[GGA-PBEsol] K4CuAgP2 (C2/m): smallest first-neighbour distance of potassium = 3.308 Å, distance from K to its farthest first-shell neighbor = 4.055 Å